First-principles data

polar o-Hf0.5Zr0.5O2 with 12.5% of the cations replaced by Ce, coherent with the (001) plane of the polar phase at +2% biaxial strain, in its own most stable orientation, one SQS supercell (Hf14Zr14Ce4O64)
functional: r2SCAN+rVV10
effective coordination number of cerium: 6.7
mean bond length of cerium atoms: 2.282 Å
effective coordination number of hafnium: 6.6
mean bond length of hafnium atoms: 2.143 Å
effective coordination number of zirconium: 6.6
mean bond length of zirconium atoms: 2.155 Å